With r2SCAN, we obtain for an In atom (with a share of the trapped electrons; neighbours O at 2.16, 2.16, 2.21 and 2.29 Å; nearest metal Zn at 2.79 Å; 1.71 Å from the defect) at an O vacancy (charge 0; the missing O was bonded to 1 In and 3 Zn; nearest metals Zn at 1.6 Å, In at 1.7 Å, Zn at 1.8 Å, Zn at 2.8 Å and Zn at 3.3 Å) in amorphous InGaZnO4 (remark: a learned potential made the glass; includes a lasting rearrangement of the glass) a gain of s electrons in the atom's sphere (relative to the same atom without the defect) of 0.10.
Calculations on a Ga atom (with a share of the trapped electrons; neighbours O at 1.86, 1.87 and 1.90 Å; nearest metal Ga at 2.42 Å; 2.09 Å from the defect) at an O vacancy (charge 0; the missing O was bonded to 4 Ga; nearest metals Ga at 1.8 Å, Ga at 2.1 Å, Ga at 2.3 Å, Ga at 2.3 Å and Ga at 3.2 Å) in amorphous indium-gallium oxide (1:2 In:Ga) with r2SCAN (remark: a learned potential made the glass) yield a gain of s electrons in the atom's sphere (relative to the same atom without the defect) of 0.06.
With r2SCAN, we obtain for a Ga atom (with a share of the trapped electrons; neighbours O at 1.84, 1.85 and 1.92 Å; nearest metal Ga at 2.51 Å; 1.55 Å from the defect) at an O vacancy (charge 0; the missing O was bonded to 1 In and 3 Ga; nearest metals Ga at 1.4 Å, Ga at 1.5 Å, Ga at 2.4 Å, In at 2.4 Å and Ga at 3.2 Å) in amorphous In-Ga-Zn-O (In:Ga:Zn = 1:3:2) (remark: a learned potential made the glass) a gain of s electrons in the atom's sphere (relative to the same atom without the defect) of 0.07.
With r2SCAN, we obtain for a Ga atom (with a share of the trapped electrons; neighbours O at 1.90, 1.95 and 2.02 Å; nearest metal Ga at 2.48 Å; 2.84 Å from the defect) at interstitial H (charge -1; as a hydroxyl; nearest metals Ga at 2.5 Å, Ga at 2.6 Å, Ga at 2.6 Å, Ga at 2.7 Å and Ga at 2.8 Å) in amorphous gallium-zinc oxide (5:1 Ga:Zn) (remark: a learned potential made the glass; metals trap two of the electrons, and in HSE06 such forms are almost never as stable as charge +1) a gain of s electrons in the atom's sphere (relative to the same atom without the defect) of 0.15.
Calculations on a Ga atom (with a share of the trapped electrons; neighbours O at 1.86, 1.89 and 1.97 Å; nearest metal In at 2.77 Å; 1.41 Å from the defect) at an O vacancy holding one H (charge -1; as H on metal; the missing O was bonded to 1 In and 2 Ga; nearest metals Ga at 1.4 Å, In at 1.9 Å, Ga at 2.1 Å, In at 3.4 Å and Ga at 3.5 Å) in amorphous In-Ga-Zn-O (In:Ga:Zn = 1:4:1) with r2SCAN (remark: a learned potential made the glass; metals trap two of the electrons, and in HSE06 such forms are almost never as stable as charge +1) yield a gain of s electrons in the atom's sphere (relative to the same atom without the defect) of 0.08.
Calculations on an In atom (with a share of the trapped electrons; neighbours O at 2.16, 2.17 and 2.20 Å; nearest metal In at 3.33 Å; 1.71 Å from the defect) at an O vacancy (charge 0; the missing O was bonded to 3 In; nearest metals In at 1.7 Å, In at 1.8 Å, In at 2.8 Å, In at 3.3 Å and In at 3.7 Å) in amorphous indium-zinc oxide (2:1 In:Zn) with r2SCAN (remark: a learned potential made the glass) yield a gain of s electrons in the atom's sphere (relative to the same atom without the defect) of 0.10.
With r2SCAN, we obtain for an In atom (with a share of the trapped electrons; neighbours O at 2.15, 2.18 and 2.46 Å; nearest metal In at 2.81 Å; 2.0 Å from the defect) at an O vacancy (charge 0; the missing O was bonded to 2 In and 2 Zn; nearest metals In at 2.0 Å, In at 2.2 Å, Zn at 2.6 Å, Zn at 3.1 Å and In at 3.7 Å) in amorphous In-Ga-Zn-O (In:Ga:Zn = 2:1:2) (remark: a learned potential made the glass; it may ionize in a larger cell) a gain of s electrons in the atom's sphere (relative to the same atom without the defect) of 0.26.
With r2SCAN, we obtain for an In atom (with a share of the trapped electrons; neighbours O at 2.18, 2.19, 2.20 and 2.23 Å; nearest metal In at 2.86 Å; 1.82 Å from the defect) at an O vacancy (charge 0; the missing O was bonded to 3 In; nearest metals In at 1.8 Å, In at 1.8 Å, In at 2.5 Å, In at 3.4 Å and In at 3.7 Å) in amorphous In2O3 (remark: a learned potential made the glass) a gain of s electrons in the atom's sphere (relative to the same atom without the defect) of 0.08.
Calculations on a Ga atom (with a share of the trapped electrons; neighbours O at 1.82, 1.94 and 1.96 Å; nearest metal Zn at 2.42 Å; 1.76 Å from the defect) at an O vacancy (charge 0; the missing O was bonded to 1 In, 1 Ga and 2 Zn; nearest metals Ga at 1.8 Å, Zn at 1.9 Å, Zn at 2.4 Å, In at 2.5 Å and In at 3.4 Å) in amorphous In-Ga-Zn-O (In:Ga:Zn = 3:1:2) with r2SCAN (remark: a learned potential made the glass) yield a gain of s electrons in the atom's sphere (relative to the same atom without the defect) of 0.10.
With r2SCAN, we obtain for an In atom (with a share of the trapped electrons; neighbours O at 2.12, 2.17, 2.26 and 2.28 Å; nearest metal Ga at 2.64 Å; 1.74 Å from the defect) at an O vacancy (charge 0; the missing O was bonded to 1 In and 2 Ga; nearest metals Ga at 1.4 Å, In at 1.7 Å, Ga at 2.9 Å, Zn at 3.3 Å and Ga at 3.4 Å) in amorphous In-Ga-Zn-O (In:Ga:Zn = 1:2:1) (remark: a learned potential made the glass) a gain of s electrons in the atom's sphere (relative to the same atom without the defect) of 0.12.
Calculations on an In atom (with a share of the trapped electrons; neighbours O at 2.09, 2.12, 2.19 and 2.53 Å; nearest metal In at 2.93 Å; 4.32 Å from the defect) at interstitial H (charge -1; as a hydroxyl; nearest metals Ga at 2.5 Å, Ga at 2.6 Å, In at 2.7 Å, In at 2.7 Å and In at 2.8 Å) in amorphous In-Ga-Zn-O (In:Ga:Zn = 2:1:1) with r2SCAN (remark: a learned potential made the glass; metals trap two of the electrons, and in HSE06 such forms are almost never as stable as charge +1; includes a lasting rearrangement of the glass) yield a gain of s electrons in the atom's sphere (relative to the same atom without the defect) of 0.07.
Calculations on a Zn atom (with a share of the trapped electrons; neighbours O at 1.91 and 1.93 Å; nearest metal In at 2.57 Å; 4.62 Å from the defect) at interstitial H (charge -1; as a hydroxyl; nearest metals In at 2.6 Å, Ga at 2.6 Å, Ga at 2.8 Å, In at 2.8 Å and In at 3.1 Å) in amorphous In-Ga-Zn-O (In:Ga:Zn = 10:1:1) with r2SCAN (remark: a learned potential made the glass; it may ionize in a larger cell; metals trap two of the electrons, and in HSE06 such forms are almost never as stable as charge +1; includes a lasting rearrangement of the glass) yield a gain of s electrons in the atom's sphere (relative to the same atom without the defect) of 0.14.
With r2SCAN, we obtain for a Ga atom (with a share of the trapped electrons; neighbours O at 1.84, 1.87 and 2.29 Å; nearest metal Ga at 2.48 Å; 1.45 Å from the defect) at an O vacancy (charge 0; the missing O was bonded to 1 In and 2 Ga; nearest metals Ga at 1.4 Å, Ga at 1.7 Å, In at 2.3 Å, Ga at 3.5 Å and Zn at 3.6 Å) in amorphous In-Ga-Zn-O (In:Ga:Zn = 2:3:1) (remark: a learned potential made the glass) a gain of s electrons in the atom's sphere (relative to the same atom without the defect) of 0.14.
Calculations on a Zn atom (with a share of the trapped electrons; neighbours O at 1.93 and 2.04 Å; nearest metal Zn at 2.48 Å; 2.03 Å from the defect) at an O vacancy holding one H (charge -1; as H on metal; the missing O was bonded to 1 In and 3 Zn; nearest metals Zn at 1.9 Å, Zn at 2.0 Å, Zn at 2.1 Å, In at 2.1 Å and Zn at 3.0 Å) in amorphous indium-zinc oxide (1:3 In:Zn) with r2SCAN (remark: a learned potential made the glass; it may ionize in a larger cell; metals trap two of the electrons, and in HSE06 such forms are almost never as stable as charge +1) yield a gain of s electrons in the atom's sphere (relative to the same atom without the defect) of 0.10.
Calculations on a Zn atom (with a share of the trapped electrons; neighbours O at 1.93, 2.01 and 2.13 Å; nearest metal Zn at 2.66 Å; 1.6 Å from the defect) at an O vacancy (charge 0; the missing O was bonded to 1 In and 3 Zn; nearest metals Zn at 1.6 Å, Zn at 1.7 Å, In at 2.2 Å, Zn at 2.6 Å and Zn at 3.1 Å) in amorphous indium-zinc oxide (1:5 In:Zn) with r2SCAN (remark: a learned potential made the glass) yield a gain of s electrons in the atom's sphere (relative to the same atom without the defect) of 0.06.
Calculations on an In atom (with a share of the trapped electrons; neighbours O at 2.15, 2.18, 2.21, 2.22 and 2.25 Å; nearest metal In at 2.89 Å; 2.55 Å from the defect) at interstitial H (charge -1; as a hydroxyl; nearest metals Zn at 2.3 Å, Zn at 2.5 Å, In at 2.5 Å, In at 2.8 Å and Ga at 3.0 Å) in amorphous In-Ga-Zn-O (In:Ga:Zn = 3:1:1) with r2SCAN (remark: a learned potential made the glass; metals trap two of the electrons, and in HSE06 such forms are almost never as stable as charge +1; includes a lasting rearrangement of the glass) yield a gain of s electrons in the atom's sphere (relative to the same atom without the defect) of 0.05.
With r2SCAN, we obtain for a Ga atom (with a share of the trapped electrons; neighbours O at 1.88, 1.92 and 2.02 Å; nearest metal Ga at 2.48 Å; 2.39 Å from the defect) at interstitial H (charge -1; as a hydroxyl; nearest metals Ga at 2.4 Å, Ga at 2.4 Å, In at 2.5 Å, In at 2.6 Å and Ga at 3.0 Å) in amorphous indium-gallium oxide (1:5 In:Ga) (remark: a learned potential made the glass; metals trap two of the electrons, and in HSE06 such forms are almost never as stable as charge +1) a gain of s electrons in the atom's sphere (relative to the same atom without the defect) of 0.12.
Calculations on an In atom (with a share of the trapped electrons; neighbours O at 2.22, 2.24, 2.26, 2.27, 2.30 and 2.58 Å; nearest metal In at 2.89 Å; 4.71 Å from the defect) at interstitial H (charge -1; as a hydroxyl; nearest metals Zn at 2.3 Å, In at 2.5 Å, Ga at 2.6 Å, In at 2.8 Å and In at 3.4 Å) in amorphous In-Ga-Zn oxide (In:Ga:Zn = 3:2:1) with r2SCAN (remark: a learned potential made the glass; it may ionize in a larger cell; metals trap two of the electrons, and in HSE06 such forms are almost never as stable as charge +1) yield a gain of s electrons in the atom's sphere (relative to the same atom without the defect) of 0.06.
Calculations on a Ga atom (with a share of the trapped electrons; neighbours O at 1.82, 1.89 and 1.90 Å; nearest metal Zn at 2.41 Å; 2.09 Å from the defect) at an O vacancy holding one H (charge -1; as H on metal; the missing O was bonded to 2 Ga and 2 Zn; nearest metals Zn at 1.9 Å, Ga at 2.1 Å, Ga at 2.1 Å, Zn at 2.2 Å and Zn at 3.2 Å) in amorphous Ga-Zn oxide (Ga:Zn = 1:1) with r2SCAN (remark: a learned potential made the glass; metals trap two of the electrons, and in HSE06 such forms are almost never as stable as charge +1) yield a gain of s electrons in the atom's sphere (relative to the same atom without the defect) of 0.07.
With r2SCAN, we obtain for a Ga atom (with a share of the trapped electrons; neighbours O at 1.90, 1.94 and 1.98 Å; nearest metal In at 2.64 Å; 3.4 Å from the defect) at interstitial H (charge -1; as a hydroxyl; nearest metals Zn at 2.3 Å, Ga at 2.4 Å, Ga at 2.4 Å, In at 2.8 Å and In at 2.9 Å) in amorphous In-Ga-Zn-O (In:Ga:Zn = 2:2:1) (remark: a learned potential made the glass; it may ionize in a larger cell; metals trap two of the electrons, and in HSE06 such forms are almost never as stable as charge +1) a gain of s electrons in the atom's sphere (relative to the same atom without the defect) of 0.13.
With r2SCAN, we obtain for an In atom (with a share of the trapped electrons; neighbours O at 2.12, 2.15, 2.22 and 2.23 Å; nearest metal In at 3.11 Å; 2.85 Å from the defect) at interstitial H (charge -1; as a hydroxyl; nearest metals In at 2.6 Å, In at 2.7 Å, In at 2.8 Å, In at 2.9 Å and In at 2.9 Å) in amorphous In-Zn oxide (In:Zn = 5:1) (remark: a learned potential made the glass; it may ionize in a larger cell; metals trap two of the electrons, and in HSE06 such forms are almost never as stable as charge +1; includes a lasting rearrangement of the glass) a gain of s electrons in the atom's sphere (relative to the same atom without the defect) of 0.07.
With r2SCAN, we obtain for an In atom (with a share of the trapped electrons; neighbours O at 2.15, 2.21, 2.24 and 2.62 Å; nearest metal Zn at 2.62 Å; 3.01 Å from the defect) at interstitial H (charge -1; as a hydroxyl; nearest metals Zn at 2.3 Å, Zn at 2.6 Å, Zn at 2.6 Å, Zn at 2.6 Å and Zn at 2.7 Å) in amorphous indium-zinc oxide (1:2 In:Zn) (remark: a learned potential made the glass; it may ionize in a larger cell; metals trap two of the electrons, and in HSE06 such forms are almost never as stable as charge +1) a gain of s electrons in the atom's sphere (relative to the same atom without the defect) of 0.17.
With r2SCAN, we obtain for an In atom (with a share of the trapped electrons; neighbours O at 2.19, 2.20, 2.27, 2.42 and 2.44 Å; nearest metal In at 2.97 Å; 2.66 Å from the defect) at interstitial H (charge -1; as a hydroxyl; nearest metals In at 2.5 Å, In at 2.7 Å, In at 2.7 Å, In at 2.7 Å and In at 2.8 Å) in amorphous indium-gallium oxide (3:1 In:Ga) (remark: a learned potential made the glass; it may ionize in a larger cell; metals trap two of the electrons, and in HSE06 such forms are almost never as stable as charge +1) a gain of s electrons in the atom's sphere (relative to the same atom without the defect) of 0.14.
With r2SCAN, we obtain for a Ga atom (with a share of the trapped electrons; neighbours O at 1.86, 1.93 and 1.99 Å; nearest metal Zn at 2.39 Å; 4.5 Å from the defect) at an O vacancy holding one H (charge -1; as H on metal; the missing O was bonded to 1 Ga and 2 Zn; nearest metals Zn at 1.6 Å, Zn at 1.9 Å, Ga at 2.0 Å, Zn at 2.9 Å and Ga at 3.3 Å) in amorphous In-Ga-Zn-O (In:Ga:Zn = 1:1:2) (remark: a learned potential made the glass; it may ionize in a larger cell; metals trap two of the electrons, and in HSE06 such forms are almost never as stable as charge +1) a gain of s electrons in the atom's sphere (relative to the same atom without the defect) of 0.12.
With r2SCAN, we obtain for a Ga atom (with a share of the trapped electrons; neighbours O at 1.95, 1.97 and 1.98 Å; nearest metal Ga at 2.46 Å; 2.45 Å from the defect) at an O vacancy holding one H (charge -1; as H on metal; the missing O was bonded to 3 Ga; nearest metals Ga at 1.7 Å, Ga at 1.8 Å, Ga at 2.5 Å, Ga at 3.0 Å and Ga at 3.7 Å) in amorphous Ga2O3 (remark: a learned potential made the glass; metals trap two of the electrons, and in HSE06 such forms are almost never as stable as charge +1) a gain of s electrons in the atom's sphere (relative to the same atom without the defect) of 0.10.
Calculations on a Zn atom (with a share of the trapped electrons; neighbours O at 1.89, 2.02 and 2.06 Å; nearest metal Ga at 2.35 Å; 2.35 Å from the defect) at interstitial H (charge -1; as a hydroxyl; nearest metals Zn at 2.3 Å, In at 2.6 Å, Ga at 2.7 Å, In at 2.8 Å and Ga at 2.8 Å) in amorphous In-Ga-Zn-O (In:Ga:Zn = 1:1:4) with r2SCAN (remark: a learned potential made the glass; it may ionize in a larger cell; metals trap two of the electrons, and in HSE06 such forms are almost never as stable as charge +1) yield a gain of s electrons in the atom's sphere (relative to the same atom without the defect) of 0.10.
Calculations on a Ga atom (with a share of the trapped electrons; neighbours O at 1.84 and 1.86 Å; nearest metal In at 2.76 Å; 2.09 Å from the defect) at an O vacancy holding one H (charge -1; as H on metal; the missing O was bonded to 1 In and 2 Ga; nearest metals Ga at 1.9 Å, Ga at 2.1 Å, In at 2.2 Å, In at 3.5 Å and Ga at 3.7 Å) in amorphous indium-gallium oxide (1:1 In:Ga) with r2SCAN (remark: a learned potential made the glass; metals trap two of the electrons, and in HSE06 such forms are almost never as stable as charge +1) yield a gain of s electrons in the atom's sphere (relative to the same atom without the defect) of 0.22.
Calculations on an In atom (with a share of the trapped electrons; neighbours O at 2.12, 2.33 and 2.40 Å; H at 2.43 Å; nearest metal In at 2.84 Å; 1.89 Å from the defect) at an O vacancy holding one H (charge -1; as H on metal; the missing O was bonded to 3 In and 1 Zn; nearest metals In at 1.9 Å, Zn at 2.3 Å, In at 2.3 Å, In at 2.5 Å and In at 3.7 Å) in amorphous In-Ga-Zn-O (In:Ga:Zn = 5:1:3) with r2SCAN (remark: a learned potential made the glass; it may ionize in a larger cell; metals trap two of the electrons, and in HSE06 such forms are almost never as stable as charge +1) yield a gain of s electrons in the atom's sphere (relative to the same atom without the defect) of 0.27.
With r2SCAN, we obtain for an In atom (with a share of the trapped electrons; neighbours O at 2.18, 2.19 and 2.21 Å; nearest metal Zn at 2.62 Å; 5.62 Å from the defect) at interstitial H (charge -1; as a hydroxyl; nearest metals Zn at 2.3 Å, Zn at 2.3 Å, Zn at 2.5 Å, In at 2.6 Å and Ga at 2.7 Å) in amorphous In-Ga-Zn-O (In:Ga:Zn = 5:1:6) (remark: a learned potential made the glass; it may ionize in a larger cell; metals trap two of the electrons, and in HSE06 such forms are almost never as stable as charge +1; includes a lasting rearrangement of the glass) a gain of s electrons in the atom's sphere (relative to the same atom without the defect) of 0.22.
Calculations on an In atom (with a share of the trapped electrons; neighbours O at 2.10, 2.15, 2.17 and 2.29 Å; nearest metal Zn at 3.18 Å; 3.62 Å from the defect) at interstitial H (charge -1; as a hydroxyl; nearest metals Zn at 2.3 Å, Zn at 2.5 Å, Zn at 2.7 Å, In at 2.7 Å and In at 2.8 Å) in amorphous In-Ga-Zn-O (In:Ga:Zn = 4:2:3) with r2SCAN (remark: a learned potential made the glass; it may ionize in a larger cell; metals trap two of the electrons, and in HSE06 such forms are almost never as stable as charge +1) yield a gain of s electrons in the atom's sphere (relative to the same atom without the defect) of 0.12.
With r2SCAN, we obtain for a Ga atom (with a share of the trapped electrons; neighbours O at 1.87, 1.92 and 1.92 Å; nearest metal Zn at 2.56 Å; 1.68 Å from the defect) at an O vacancy (charge 0; the missing O was bonded to 1 In, 1 Ga and 2 Zn; nearest metals Ga at 1.7 Å, Zn at 1.7 Å, Zn at 1.9 Å, In at 2.8 Å and Ga at 3.5 Å) in amorphous In-Ga-Zn-O (In:Ga:Zn = 1:3:6) (remark: a learned potential made the glass) a gain of s electrons in the atom's sphere (relative to the same atom without the defect) of 0.08.